Compound & Symmetry & Case & Functional & Mean outward shift of the defect site's first shell of neighbours [Å] & Largest shift of a host atom [Å] \\
\hline
Nb$_{3}$W$_{3}$Mo$_{2}$ & Immm & neutral Nb on the W site (Nb$_\text{W}$) (next to 4 Mo, 2 Nb and 2 W), 32 atoms per supercell & r2SCAN & 0.018 & 0.022 \\
Ru$_{3}$CuAl$_{4}$ & Pmmm & neutral Al on the Ru site (Al$_\text{Ru}$) (8-fold site), 32 atoms per supercell & r2SCAN & 0.123 & 0.134 \\
Sc$_{4}$InAlN$_{6}$ & Pmm2 & neutral Sc on the Al site (Sc$_\text{Al}$), 48 atoms per supercell & r2SCAN & 0.084 & 0.116 \\
GaTaO$_{4}$ & Pnc2 & neutral Ta on the Ga site (Ta$_\text{Ga}$), 24 atoms per supercell & HSE06 & 0.039 & 0.274 \\
YInAlN$_{3}$ & P2$_{1}$ & neutral Al monovacancy (V$_\text{Al}$), 36 atoms per supercell & HSE06 & 0.244 & 0.333 \\
TiIr$_{4}$Zn$_{2}$Ga & P4/mmm & neutral Ti on the Ir site (Ti$_\text{Ir}$), 32 atoms per supercell & r2SCAN & 0.069 & 0.135 \\
LaAuSi & P6$_{3}$/mmc & neutral Si monovacancy (V$_\text{Si}$), 24 atoms per supercell & r2SCAN & 0.097 & 0.097 \\
sylvanite AuAgTe$_{4}$ & - & neutral Te monovacancy (V$_\text{Te}$) (4-fold site), 24 atoms per supercell & PBEsol & 0.083 & 0.288 \\
In$_{2}$Ga$_{5}$Sb$_{7}$ & R3m & neutral In monovacancy (V$_\text{In}$) (site 2 of 2), 42 atoms per supercell & r2SCAN & -0.454 & 0.481 \\
CaAuZn$_{3}$ & C2/c & neutral Au monovacancy (V$_\text{Au}$), 30 atoms per supercell & r2SCAN & -0.130 & 0.271 \\
Hf$_{3}$CuZn$_{8}$ & Cm & neutral Zn monovacancy (V$_\text{Zn}$) (site 4 of 4), 36 atoms per supercell & r2SCAN & -0.096 & 0.211 \\
cubic Laves phase ZrCo$_{2}$ & - & neutral Co monovacancy (V$_\text{Co}$), 24 atoms per supercell & r2SCAN & 0.004 & 0.031 \\